Formula; Space group; System; Theory; Remark; Result
monoclinic Ba₃SrCa₂Pd₃Ag₃; C2; -; r2SCAN+D3(BJ); -; "density of states within about 0.4 eV of the Fermi level 0.472 states/eV per atom; energy of mixing from BaSrPdAg and BaCaPdAg in the Amm2 structure 1.028 meV/atom"
tetragonal Nb₁₄WMn; P4/mmm; neutral antisite Mn on the Nb sublattice (site 4 of 5), 32-atom simulation cell; DFT-HSE06; -; density of states within about 0.4 eV of the Fermi level 0.954 states/eV per atom
monoclinic ordered W₀.₂₅Mo₀.₇₅; P2/m; substitutional Ta impurity at the W site, substituted fraction x = 1/8; DFT-r2SCAN; -; density of states within about 0.4 eV of the Fermi level 0.548 states/eV per atom
Cu3InO6; C2/m; Hg substituting for Cu (4-fold site), 1 in 9; DFT-PBEsol; doubtful: the cells may be in different spin or electronic states, so their differences needn't come from the stated change; "density of states within about 0.4 eV of the Fermi level 0.570 states/eV per atom; spin polarisation near the Fermi level 0.03 %"
monoclinic NbMo₅; C2/m; -; DFT-r2SCAN; -; density of states within about 0.4 eV of the Fermi level 0.546 states/eV per atom
tetragonal TiRuAl₅; P4/mmm; neutral Ti vacancy defect, 28-atom simulation cell; DFT-r2SCAN; -; density of states within about 0.4 eV of the Fermi level 0.365 states/eV per atom
monoclinic Zr₂CoNi; P2₁/m; -; DFT (LDA); -; density of states within about 0.4 eV of the Fermi level 0.820 states/eV per atom
tetragonal ordered La₃Sn₀.₅Ge₀.₅; P4/mmm; neutral La vacancy defect (next to 8 La and 4 Sn), 32-atom simulation cell; DFT-PBEsol; -; density of states within about 0.4 eV of the Fermi level 1.160 states/eV per atom
Rh7Co; Fm-3m; neutral Co-on-Rh antisite (next to 2 Co and 10 Rh), 32-atom cell; HISS; not the ground state; "density of states within about 0.4 eV of the Fermi level 0.616 states/eV per atom; spin polarisation near the Fermi level -3.87 %; largest spin moment on one atom 2.563 μB"
orthorhombic WAl₂; Fmmm; -; DFT (LDA); -; density of states within about 0.4 eV of the Fermi level 0.826 states/eV per atom
monoclinic Ca₂AgZn₅; P2₁/m; neutral Zn vacancy defect (8-fold site), 32-atom simulation cell; HISS; -; density of states within about 0.4 eV of the Fermi level 0.376 states/eV per atom
monoclinic RuCo₂PtAl₄; C2/m; substitutional Zn impurity at the Co site, substituted fraction x = 1/8; DFT-r2SCAN; doubtful; "density of states within about 0.4 eV of the Fermi level 0.243 states/eV per atom; spin polarisation near the Fermi level 15.48 %; net spin moment of the cell 2.224 μB; largest spin moment on one atom 0.942 μB"
tetragonal AuNi₅Te₈; I-4m2; substitutional Pt impurity at the Ni site (4-fold site), substituted fraction x = 1/10; DFT-r2SCAN; -; density of states within about 0.4 eV of the Fermi level 0.566 states/eV per atom
tetragonal Ni₄AuGa₃; P4/mmm; -; DFT (LDA); -; density of states within about 0.4 eV of the Fermi level 0.493 states/eV per atom
orthorhombic HfPtPd₂; Cmcm; neutral Pd vacancy defect, 32-atom simulation cell; HSE12; -; density of states within about 0.4 eV of the Fermi level 0.216 states/eV per atom
tetragonal Nb₃Te₂; I4/mmm; -; BEEF-vdW; -; density of states within about 0.4 eV of the Fermi level 0.574 states/eV per atom